Computed values

| Crystal | Space group | System | Method | Remark | Result |
|---|---|---|---|---|---|
| bare Ru(0001) slab | - | reaction Ru(tmm)(CO)3 → Ru(tmm)(CO)2* + CO* (Ru(tmm)(CO)3 = tricarbonyl(trimethylenemethane)ruthenium) at a full inhibitor layer of butanethiol (bound by BuSH → C4H9S* + ½ H2; 5.7 per nm²), 1.57 nm² cell | optB88-vdW//r2SCAN+rVV10 | not checked against measurements; the inhibitors move aside, over an unknown barrier; the top may be a constrained point on the way into the layer | transition-state level, with the zero of energy at the separated reactants 4.35 eV; inhibitor-induced shift in transition-state energy (inhibited minus uninhibited surface, each at its best site) 7.50 eV |
| gas-phase reaction MoCl6 → MoCl5 + Cl | - | - | r2SCAN-D4//PBE0-D3(BJ) | - | BDE_298 167.5 kJ mol⁻¹ |
| amorphous Si3N4 with 4.3 F and 4.3 NH per nm² | - | band of the N-H stretch of hydrogen-bonded NH bonded to two Si (one mode per cell), 1.2 nm² cell | rev-vdW-DF2 | not checked against measurements; one small patch, and a learned potential made the glass | per-cell infrared absorption intensity for light polarized normal to the surface 11 km/mol |
| SiF4/Si(100)-(2×1)-H (one H bonded to each dimer atom) | - | coverage 0.85 per nm², intact | r2SCAN+rVV10 | not checked against measurements | electronic adsorption energy ΔE_ads, exothermic negative -0.25 eV |
| a-InGaO (In:Ga = 1:5) | - | Ga atom (neighbours O at 1.84, 1.89, 1.91 and 1.93 Å; nearest metal Ga at 3.13 Å; 4.45 Å from the defect) at an O vacancy (charge +1; the missing O was bonded to 2 In and 2 Ga; nearest metals Ga at 2.1 Å, In at 2.2 Å, In at 2.2 Å, Ga at 2.6 Å and Ga at 3.1 Å) | LAK on r2SCAN geometries | a learned potential made the glass; this form is never the stable one in HSE06 | atomic s spin population ρs in the PAW sphere 0.006 electrons; spin-up minus spin-down p occupancy of the atom's PAW sphere 0.005 electrons; local d spin magnetization in the PAW sphere 0.001 electrons |
| Mn–W pair (neutral atoms, isolated) | - | lowest electronic state found, classical scattering by the repulsive part of the potential, by centre-of-mass energy | scalar-relativistic CCSD(T) | not checked against measurements; less sure, as one determinant describes the pair poorly | cross section for momentum transfer at an energy of 100 eV 3.80 Å²; cross section for momentum transfer at an energy of 300 eV 2.55 Å²; cross section for momentum transfer at an energy of 1000 eV 1.52 Å²; cross section for momentum transfer at an energy of 3000 eV 0.840 Å² |
| surface reaction CO2_ads → CO_ads + O_ads on Ir(111) with 5.8 × 10¹⁴ cm⁻² of preadsorbed O | - | 1.03 nm² cell | harmonic transition-state theory on RPBE//rev-vdW-DF2 | the barrier may be too high, as the path starts above the reactants' lowest state; the reactant is unbound in this method, so this means little | log10(k1/s⁻¹), forward step, T = 200 °C -3.1; log10(k1/s⁻¹), forward step, T = 300 °C -0.7; log10(k1/s⁻¹), forward step, T = 400 °C 1.0 |
| electron-impact fragmentation of CF3 gas into the cation CF2⁺ and the atomic anion F⁻ | - | - | ωB97M-V//ωB97X-D3(BJ) | not checked against measurements | thermochemical threshold at 0 K 11.59 eV |
| Sc–Xe pair (neutral atoms, isolated) | - | lowest electronic state found, spin-unrestricted | scalar-relativistic r2SCAN | spin-contaminated, so the true ground state's may differ | net number of unpaired spins at a separation of 3 Å 1; net number of unpaired spins at a separation of 3.25 Å 1; net number of unpaired spins at a separation of 3.5 Å 1; net number of unpaired spins at a separation of 3.75 Å 1 |
| zinc-blende GaAs | F-43m | Ni on Ga's site | r2SCAN with HSE06 band edges | this method missed its lab check on levels | zero-phonon line energy E_ZPL for capture of an electron by the defect with charge 0 0.91 eV; reorganization energy for electron capture by the q = 0 defect 0.19 eV; mean phonon energy ħω for electron capture at q = 0 21 meV; lower limit of the Huang-Rhys parameter for electron capture at q = 0 8.8; classical barrier for electron capture by multiphonon emission at a center of charge 0 0.70 eV; emission FWHM at 300 K for electron capture in charge state 0 0.24 eV |
| cubic Laves phase ZrMo2 | - | (111) top surface, current along [10-1], single crystal with fully diffuse surfaces | r2SCAN + a Boltzmann size-effect model | not checked against measurements; its bulk resistivity comes from a calculation that missed its lab check | ρ(295 K) of a square wire, w = h = 5 nm 33.2 μΩ·cm; ρ(295 K) of a square wire, w = h = 10 nm 23.3 μΩ·cm; ρ(295 K) of a square wire, w = h = 20 nm 18.0 μΩ·cm |
| gaseous Os(OH)2 | - | name: dihydroxoosmium | B2GP-PLYP-D3(BJ)//ωB97X-D3(BJ) | a ground state's spin is unsure | electronic energy of the quintet relative to the triplet 0.11 eV |
| amorphous mixed oxide of indium, gallium and zinc in the atomic proportions 1:3:2 | - | O atom (bonded to 2 Ga and 1 Zn at 1.84 to 1.96 Å), defect-free, quenched sample 1 | LAK on r2SCAN geometries | such values missed their lab check; a learned potential made the glass; the sign means little, as η is near 1 | ¹⁷O NMR quadrupolar coupling parameter C_Q -2.37 MHz |
| Al in place of one Ru atom 2.1 Å below the Al/Ru-terminated RuAl(110) surface | - | - | r2SCAN+rVV10 on rescaled rev-vdW-DF2 geometries | the same calculation in rev-vdW-DF2 missed its lab check on pure metals; the slab may have a lower magnetic state | substitutional formation energy E_form (Al supplied by solid aluminum, Ru removed to solid ruthenium) -0.35 eV; seg. energy (ref. like site at depth 4.2 Å, negative favors this site) -0.54 eV |
| a-InGaZnO4 | - | In atom (with a share of the trapped electrons; neighbours O at 2.19, 2.23, 2.35 and 2.36 Å; nearest metal Zn at 2.69 Å; 3.23 Å from the defect) at interstitial H (charge -1; as a hydroxyl; nearest metals Ga at 2.5 Å, In at 2.6 Å, Zn at 2.8 Å, Zn at 2.9 Å and In at 3.1 Å) | LAK ΔSCF on r2SCAN geometries | not checked against measurements; a learned potential made the glass; it may ionize in a larger cell; metals trap two of the electrons, and in HSE06 such forms are almost never as stable as charge +1; without the cell's charged background, about 0.2 eV higher per unit of positive charge | In 3d core-level shift (CLS) from the mean In binding energy in the pristine film -0.52 eV |
| single Ru adatom on the Cu_0.75Ni_0.25 top layer of Cu(111) | - | - | PBEsol | not checked against measurements; the added element's arrangement is assumed | minimum activation energy for surface diffusion by hopping 0.558 eV |
| t-HfO2 (110) slab in vacuum (P42/nmc, 6 cation layers) | - | indexed on a 3.6 × 3.6 × 5.2 Å cell, with 1 × (3 O replaced by 2 N) on each face per 26 Å² cell | HSE06 on r2SCAN+rVV10 geometries | not checked against measurements; it may have no barrier to the lower form; the bare film was held to its symmetry; only metastable | E_sub per 2 N replacing 3 O (bare film reference, NH3 source, H2O by-product, negative if favorable) 4.272 eV; ionization energy shift with respect to the bare film (referenced to the bulk band edge, average of both faces) 0.20 eV |
| gas-phase dissociative ionization e⁻ + GaMe2(StBu) → GaMe(StBu)⁺ + CH3 + 2 e⁻ | - | - | B2GP-PLYP-D3(BJ)//ωB97X-D3(BJ) | not checked against measurements | thermochemical threshold at 0 K 9.13 eV |
| polar orthorhombic (Pca21) HfO2 with Sc on 3.12% of the cation sites and Ta on 3.12% of the cation sites | - | stress-free, one quasi-random Hf30ScTaO64 cell | r2SCAN | - | mean strain-clamped static permittivity, electronic plus ionic 22.0; ε11^S (static, a = long axis) 19.5; low-frequency dielectric constant along [010], clamped cell 24.0; static dielectric constant parallel to the polarization axis c at constant strain 22.4 |
| a free-standing (001) film of 5 cation layers cut from β (C2/m) Ga2O3 | - | indexed on a 12.2 × 3.0 × 5.8 Å cell, bare | r2SCAN+rVV10 | not checked against measurements | ECoN in cation layer 1 (numbered from the side with the higher vacuum level) 3.9; ECoN in cation layer 2 (numbered from the side with the higher vacuum level) 4.8; ECoN in cation layer 3 (numbered from the side with the higher vacuum level) 4.9; ECoN in cation layer 4 (numbered from the side with the higher vacuum level) 4.4; ECoN in cation layer 5 (numbered from the side with the higher vacuum level) 3.9 |
| fluorinated ZnO(10-10) in the wurtzite structure, 11.9×10¹⁴ F/cm² | - | ligand transfer F* + SiBr4 → Br* + SiFBr3, which hands Br to a top Zn atom (originally bonded to 4 F and 1 O), 1.34 nm² cell | rev-vdW-DF2//r2SCAN+rVV10 | r2SCAN+rVV10 missed its lab check on barriers; the surface is metastable, as it has a lower form | barrier height measured from the adsorbed state 0.44 eV; relative energy of the transition state, with the separated reactants as zero 0.03 eV; activation energy of the reverse reaction, measured from the adsorbed products 1.56 eV; overall barrier including desorption (largest rise from any state to a later one) 0.44 eV |
| amorphous In-Ga-Zn oxide (In:Ga:Zn = 3:1:2) | - | In atom (bonded to 6 O at 2.08 to 2.54 Å), defect-free, quenched sample 7 | HSE06 on r2SCAN geometries | such values missed their lab check, which had only other elements; a learned potential made the glass | ¹¹⁵In quadrupole coupling C_Q (eQV_zz/h) -154 MHz |
| hydroxylated ZrO2(-111) in the monoclinic phase, with 4.5 bridging OH/nm² | - | reaction Ru(PhEt)(Et-chd) → Ru(PhEt)* + Et-chd (Ru(PhEt)(Et-chd) = (1-ethyl-1,4-cyclohexadiene)(ethylbenzene)ruthenium), 1.33 nm² cell, gas at 10 Pa | transition-state theory on optB88-vdW//r2SCAN+rVV10 | not checked against measurements; a structure isn't fully relaxed; with estimated vibrations | −kB d ln k_des/d(1/T) of the gaseous product at 250 °C 0.66 eV; log10 of the desorption rate constant of the gaseous product in s⁻¹ at 250 °C 8.4 |
| gas-phase oxidative addition MoCp2 + H2O → MoHCp2(OH) | - | - | transition-state theory with Eckart tunneling on PBE0-D3(BJ)//ωB97X-D3(BJ) | the same calculation in ωB97M-V missed its lab check on rates; needs a change of spin, so may be far slower; may be far slower at low pressure | log10(k∞/cm³ molecule⁻¹ s⁻¹) at 100 °C on the singlet surface -21.6; log10(k∞/cm³ molecule⁻¹ s⁻¹) at 200 °C on the singlet surface -20.1; log10(k∞/cm³ molecule⁻¹ s⁻¹) at 300 °C on the singlet surface -19.0; log10(k∞/cm³ molecule⁻¹ s⁻¹) at 400 °C on the singlet surface -18.2 |